DFT results

* Si, Sc interstitial defect, charge +2, spin 1/2, about C3v symmetry, nucleus: Si with 4 Si at 2.36 Å, 4.53 Å from the atom with the most spin, mean of 3 alike: hybrid DFT (HSE06) net spin on the atom (in its Voronoi cell) 0.006 electrons, net s spin on the atom (in its PAW sphere) 0.002 electrons, net p spin on the atom (in its PAW sphere) 0.001 electrons